Simulation summary

AuAg2Sn3 [P63/mmc]; r2SCAN; density: 9.216 g/cm³; avg. NN distance rNN: 2.823 angstrom; unit cell dimension a: 4.366 angstrom; c-axis length: 16.78 angstrom; mean bond length between the Ag site and its 8 nearest neighbours: 2.872 angstrom
PtZr2HfSe8 [#12]; r2SCAN+D3(BJ); volume per atom: 24.5 Å3/atom
PuS [P63/mmc], started as wurtzite; LDA; DOS within ~0.2 eV of EF: 3.279 states/eV per atom; mean magnitude of the group velocity on the Fermi surface: 0.729 10⁵ m/s; degree of spin polarisation around EF: 89.41 %; largest local spin magnetic moment μ_spin: 5.350 μ_B
TaNb2TiC4 [#10]; HSE06; computed Eg: 0.00 eV
CaScMn2Ge2 [P-3m1], spins 120° spiral; PBEsol; avg. NN distance rNN: 2.659 angstrom
Pt2MnZr [#47]; PBEsol (remark: not the ground state); DOS within ~0.4 eV of EF: 0.852 states/eV per atom; largest local spin magnetic moment μ_spin: 2.690 μ_B
rutile VO2 [P42/mnm], +0.75% uniaxial strain along [110]; r2SCAN; DOS within ~0.2 eV of EF: 0.460 states/eV per atom; degree of spin polarisation around EF: 100 %; largest local spin magnetic moment μ_spin: 1.132 μ_B; total energy per atom referenced to zero strain: 0.735 meV atom⁻¹; σ_uniaxial (tensile > 0): 3.492 GPa
Al2S3 [#109], at the lattice parameters of Al2Se3; PBEsol; arithmetic mean of the Voigt and Reuss shear moduli: 18.33 GPa; Young's modulus E in the Hill approximation: 42.17 GPa; elastic constant C11: 59.86 GPa; elastic constant C12: 0.97 GPa; elastic constant C13: 4.68 GPa